Calculated properties

According to DD-PBE0 on HSE06 geometries, a F substitutional on O paired with a H interstitial defect (F_{O}–H_{i}) in cubic yttrium sesquioxide (space group Ia-3) (charge -1, spin 1/2, about C1 symmetry, nucleus: Y with 6 O at 2.25 to 2.38 Å, 3.75 Å from the atom with the most spin) (remark: hardly checked against measurements for such a metal; the orbital term is left out, and may be large; the isotropic part lacks core polarization) has an isotropic hyperfine constant a of yttrium-89 of -20.9 MHz and an anisotropic ⁸⁹Y hyperfine parameter b (A∥ = a + 2b) of -2.73 MHz.